Computed values

1. CaRh2Sn2(101) [P4/nmm], outermost layer half a plane of Ca, subsurface RhSn: r2SCAN surface energy σ 1.11 J m-2